Simulation summary

Ba2WRe2O12 in P2_1 by r²SCAN => ρ 4.62 g/cm³, energy above the convex hull of competing phases 52 meV per atom, atomisation energy per atom 5.99 eV atom⁻¹
CuPdVO6 in P-42_1m by r2SCANh => maximum atomic magnetic moment μ_max 1.03 μ_B, magnetization 0.00 T, energy change from FM to the most stable non-FM ordering -52 meV per magnetic atom
LiGaSi2N4 in I-4, B dopant on a Si site (BSi) by the study of a defect (r2SCAN, against HSE06's band edges, with one trapped carrier's self-interaction removed) => impurity formation energy for a Fermi level at the center of the band gap 2.14 eV
Be4Sb5I in I-4 by r2SCAN+rVV10 => ρ 5.11 g/cm³, energy above the convex hull of competing phases 106 meV per atom, atomisation energy per atom 3.09 eV atom⁻¹